Calculated properties

We ran optB88-vdW//rev-vdW-DF2 on the elementary step SiF(CH₃)₂* + * → SiFCH₃* + CH₃* on Ir(111) (remark: the same calculation in rev-vdW-DF2 missed its lab check) and found that its E_a from the adsorbed reactant is 0.40 eV.